Formula; Case; Functional; Remark; Mole fraction (at the temperature where the vapor pressure is 1 Torr)
gaseous VF5 in the saturated vapor over solid VF5; chain structure, space group Pnma, 8 formula units per primitive cell; r2SCAN-D4//rev-vdW-DF2; "the same calculation in rev-vdW-DF2 missed its lab check on differences between like compounds; melting and decomposition are ignored"; 1
gaseous Al2(C17H32N3)2(OMe)2(Me)2 in the saturated vapor over solid Al2(C17H32N3)2(OMe)2(Me)2 (C17H32N3 has SMILES CCN(CC)C(=NC1CCCCC1)[N-]C1CCCCC1); C2/c phase, molecular solid, 2 formula units in each primitive cell; r2SCAN+rVV10//rev-vdW-DF2; "the same calculation in rev-vdW-DF2 missed its lab check on differences between like compounds; melting and decomposition are ignored"; 0.011
gaseous Li2(hmds)2(C4H10O)2 in the saturated vapor over solid Li2(hmds)2(C4H10O)2 (C4H10O has SMILES CCOCC); P-4n2 phase, molecular solid, 2 formula units in each primitive cell; r2SCAN+rVV10//rev-vdW-DF2; "the same calculation in rev-vdW-DF2 missed its lab check on differences between like compounds; melting and decomposition are ignored; a very soft mode may overstate the entropy and pressure"; 0.28